DFT results

bare Mo(110) surface, reaction [C7H15F3NSi]* + MoCl5 → Cl* + [C7H15F3NSi]MoCl4* at a full inhibitor layer of (dimethylamino)dimethyl(3,3,3-trifluoropropyl)silane (bound by SiMe2(C2H4CF3)(NMe2) → SiC7H15NF3* + ½ H2; 2.0 per nm²), surface cell area 1.54 nm² / r2SCAN+rVV10 (remark: not checked against measurements) / ΔE_r for forming the adsorbed products from the non-interacting reactants -4.85 eV
clean TiN(100) surface, reaction C4H10O3P* + H2O → BuPO3H2 + OH* at a full inhibitor layer of butylphosphonic acid (bound by BuPO3H2 → PC4H10O3* + ½ H2; 5.6 per nm²), lateral cell area 1.78 nm², under 10 Pa of gas / transition-state theory on rev-vdW-DF2//r2SCAN+rVV10 (remark: r2SCAN+rVV10 missed its lab check on layers' densities and losses; a higher saddle may lie on the way; its electronic state is in doubt) / lg(r_net / s⁻¹) per site, competing pathways excluded, T = 150 °C -18.6 / lg(r_net / s⁻¹) per site, competing pathways excluded, T = 250 °C -14.8 / lg(r_net / s⁻¹) per site, competing pathways excluded, T = 350 °C -12.2 / lg(r_net / s⁻¹) per site, competing pathways excluded, T = 450 °C -10.3
hydroxylated m-HfO2(-111) (2.3 terminal OH/nm², 2.3 bridging OH/nm²), inhibitor layer of butanethiol (bound by BuSH + OH* → C4H9S* + H2O), surface cell area 1.31 nm² / rev-vdW-DF2//r2SCAN+rVV10 (remark: r2SCAN+rVV10 missed its lab check on layers' densities and losses) / reaction energy per added molecule from 0 to 0.8 per nm² -0.24 eV
amorphous MoO3 with 4.1 OH per nm² (a model of molybdenum's native oxide), carrying the product of Ru(dmbd)(CO)3 → Ru(dmbd)(CO)2* + CO, reaction Ru(dmbd)(CO)2* + H2 → RuH(CO)2(dmbd·H)*, lateral cell area 1.46 nm², under 10 Pa of gas / transition-state theory on rev-vdW-DF2//r2SCAN+rVV10 (remark: not checked against measurements; from a constrained structure, not a true saddle; its electronic state is in doubt; one patch of a glass that a learned potential made; the precursor's own reaction is doubtful; with estimated vibrations) / log10(k/s⁻¹) from the adsorbed state at 250 °C 7.2
bare Ru(10-10), HfCl4 adsorbed on a full inhibitor layer of aniline (bound by aniline → C6H6N* + ½ H2; 3.3 per nm²), 0.92 nm² cell / transition-state theory on r2SCAN+rVV10 (remark: not checked against measurements; r2SCAN+rVV10's magnetism here may be an artefact; with estimated vibrations) / log10 of the frequency factor for molecular desorption in s⁻¹ at 250 °C 17.9
bare Cu(111) surface, reaction Ru(EtCp)2 → Ru(EtCp)* + EtCp* (Ru(EtCp)2 = bis(ethylcyclopentadienyl)ruthenium) at a full inhibitor layer of 1,2,4-triazole (bound by triazole → C2H2N3* + ½ H2; 5.4 per nm²), less one molecule per cell,, surface cell area 1.48 nm² / r2SCAN+rVV10 (remark: not checked against measurements; a lower path may exist; from a constrained structure, not a true saddle; the inhibitors move aside, over an unknown barrier) / energy of the transition state with respect to the separated reactants 1.52 eV / E_TS − E_IS, with the adsorbed state as initial state (IS) 2.28 eV
AlN(0001), with NH2 on three in four of the top Al atoms and NH3 on the rest, carrying the product of N-H* + MoO2Br2 → N-MoO2Br* + HBr, reaction MoO2Br* + H2 → MoHO2* + HBr, 1.00 nm² cell, gas at 10 Pa / transition-state theory on ωB97M-V//r2SCAN+rVV10 (remark: not checked against measurements; an unconfirmed saddle; the adsorbed by-product has given its proton to another atom; the polar slab has an unscreened field; the precursor's own reaction is doubtful; with estimated vibrations) / lg(r_net / s⁻¹) per site, competing pathways excluded, T = 150 °C -15.8 / lg(r_net / s⁻¹) per site, competing pathways excluded, T = 250 °C -12.1 / lg(r_net / s⁻¹) per site, competing pathways excluded, T = 350 °C -9.5 / lg(r_net / s⁻¹) per site, competing pathways excluded, T = 450 °C -7.6
bare TaN(100) (cubic, distorted), reaction Ru(dmbd)(CO)3 → C9H9O3Ru* + H* (by C-H scission, on the surface's metal atoms; Ru(dmbd)(CO)3 = tricarbonyl(2,3-dimethylbutadiene)ruthenium), surface cell area 1.54 nm² / r2SCAN+rVV10 (remark: this method missed its lab check on barriers; a structure isn't fully relaxed; other bonds change too; the ideal slab's distortion is peculiar to this cell) / energy of the transition state with respect to the separated reactants -2.21 eV